Simulation summary

Crystal; Case; Theory; Remark; Shortest bond length Mg-O [Å]; Longest bond length Mg-O [Å]; Shortest bond length Mg-F (to the adsorbate) [Å]; Longest bond length Mg-F (to the adsorbate) [Å]
clean (100)-oriented MgO surface; "surface Mg atom (bonded to 4 O, and to 2 F of the adsorbate; level with the adsorbate-free surface's top heavy atom) beside the adsorbed product of the step WF6 → WF5* + F*, adsorbate coverage of 0.71 per nm²"; r²SCAN+rVV10; the product may have lower forms; 2.00; 2.16; 1.91; 2.32